formula; symmetry; system; method; remark; result
orthorhombic intermetallic Mg₈PdAu₂; Immm; -; PET-OMat-S (machine-learned potential); -; ΔEf -0.42 eV/atom
HfTi2C2N; I4mm; neutral C vacancy (next to 4 Hf and 2 Ti), 30-atom cell, from the pure elements; optPBE-vdW; doubtful: it includes the strain energy of another functional's geometry; energy of formation 0.92 eV
LaZnSbS; R-3m; Te substituting for Sb, 1 in 8; optB86b-vdW; doubtful: it includes the strain energy of another functional's geometry; substitution energy -0.39 eV
Mn4VFeAl2; P4/mmm; -; RPA@PBEsol; doubtful: it includes the strain energy of another functional's geometry; Mn₂FeAl–Mn₂VAl mixing energy (Fm-3m endmembers as reference) 11.14 meV per atom
hexagonal magnesium copper antimonide MgCuSb; P6₃mc; (10-10) surface plane, 7.5 Å thick film; MS0; -; electronic DOS in a window of about ±0.2 eV centered on the Fermi energy 0.237 states/eV per atom
cubic intermetallic RuRhZnSn; F-43m; (1 1 0) surface plane, 4.4 Å thick film; r²SCAN; -; surface formation energy 1.74 J/m²
monoclinic iron nickel selenide FeNiSe₄; C2/m; 2D form, 1 ML; r2SCAN+rVV10; -; energy of cleavage 0.43 J/m²
monoclinic ordered HfS₀.₅Se₁.₅; P2₁/m; 2D form, 2-layer; r2SCAN+D3(BJ); -; direction-averaged hole mass mh (harmonic mean) 0.209 m_0
monoclinic Sr₂SbSnP; P2₁/m; (0 1 0) surface plane, 4.4 Å thick film; optB88-vdW; doubtful: it includes the strain energy of another functional's geometry; surface formation energy 0.59 J/m²
monoclinic NaFeGe₂O₆; C2/c; (0 0 1) surface plane, 10.5 Å thick film; GGA-PBEsol; not the ground state; work function φ 6.25 eV
SrCaAuAg; F-43m; (110) surface, 5.2 Å film; GGA-PBEsol; -; surface formation energy 0.52 J/m²
rhombohedral titanium aluminum carbide Ti₂AlC; R3m; (11-20) surface plane, 4.5 Å thick film; GGA-PBEsol; -; work function φ 3.64 eV
tetragonal strontium silver telluride SrAg₂Te₂; I4/mmm; (1 0 0) surface plane, 8.4 Å thick film; HLE17; -; calculated minimum vertical band gap 1.126 eV
orthorhombic intermetallic MgLa₂Pt₃Zn₄; C222; Al(Zn) defect (site 1 of 3), site fraction 1/12; optPBE-vdW; doubtful: it includes the strain energy of another functional's geometry; substitution energy -0.55 eV
tetragonal intermetallic TaFe₂Pt; I-4m2; (1 0 0) surface plane, 5.6 Å thick film; HSE; -; calculated electronic band gap 0.00 eV
monoclinic nickel germanide Ni₅Ge; C2/m; (1 0 0) surface plane, 3.7 Å thick film; PBEsol+DMFT; -; "maximum long-time d-shell magnetic moment in the paramagnetic phase 0.359 μB; highest instantaneous on-site magnetic moment of the d electrons 1.008 μB; quasiparticle mass enhancement factor m*/mb 2.574"
cubic calcium platinum phosphide CaPtP; P2₁3; -; GGA-PBEsol; -; mean atomic volume 19.7 Å^3/atom
La4Pd2Ag5; P2/m; -; r²SCAN; -; shortest interatomic contact 2.783 Å
rhombohedral Si₂S₃; R-3; -; rev-vdW-DF2; -; calculated electronic band gap 0.51 eV
RhMnNi2Se8; C2/m; -; SOGGA11; not the ground state; magnetic moment per atom 0.22 μB/atom
tetragonal intermetallic HfTiTaPd; P4mm; (1 1 0) surface plane, 9.1 Å thick film; LDA; -; electronic DOS in a window of about ±0.2 eV centered on the Fermi energy 1.180 states/eV per atom
monoclinic ordered GaSe₀.₇₅S₀.₂₅; Cm; 2D form, 1 ML; r2SCAN+D3(BJ); doubtful; direction-averaged hole mass mh (harmonic mean) 3.056 m_0
Zr2Ir3PtSi4; P-4m2; neutral Zr-on-Ir antisite (4-fold site), 40-atom cell, from the pure elements; mBEEF; doubtful: it includes the strain energy of another functional's geometry; energy of formation 1.34 eV
tetragonal intermetallic Fe₄CoAl; P4/mmm; -; GGA-PBEsol; -; mean atomic volume 11.1 Å^3/atom
orthorhombic intermetallic LaNi₂Al₅; Immm; (0 1 0) surface plane, 10.5 Å thick film; SG4; -; electronic DOS in a window of about ±0.2 eV centered on the Fermi energy 0.436 states/eV per atom
tetragonal intermetallic ZrNi₂In₅; I4/mmm; (1 0 0) surface plane, 8.6 Å thick film; HSE; -; electronic DOS in a window of about ±0.2 eV centered on the Fermi energy 0.486 states/eV per atom
rhombohedral Te₂As₂S; R-3m; 2D form, 3-layer; r2SCAN+D3(BJ); -; energy of cleavage 0.36 J/m²
orthorhombic intermetallic Ta₂NbWIr; Fmm2; -; rMS-RPBEl; doubtful: it includes the strain energy of another functional's geometry; Ta₂W₂Ir–Ta₂Nb₂Ir mixing energy (I4/mmm endmembers as reference) -27.30 meV per atom
rhombohedral intermetallic BaSrZnAl; R3m; (11-20) surface plane, 4.5 Å thick film; r²SCAN; -; electronic DOS in a window of about ±0.2 eV centered on the Fermi energy 1.016 states/eV per atom
orthorhombic intermetallic TaMoCo₅Al; Amm2; Hᵢ⁰ defect, vs. pure elements, 32 atoms/cell; PET-OMat-S (machine-learned potential); -; energy of formation 0.15 eV
monoclinic intermetallic CoNi₂; C2/c; (0 1 0) surface plane, 11.0 Å thick film; PBEsol+DMFT; -; calculated electronic band gap 0.00 eV
monoclinic intermetallic W₂Co₃Pt₄; C2/m; (1 0 0) surface plane, 12.1 Å thick film; GGA-PBEsol; -; "mean nearest-neighbour distance 2.518 Å; slab thickness between the outermost nuclei 10.64 Å; shortest interatomic contact 2.419 Å"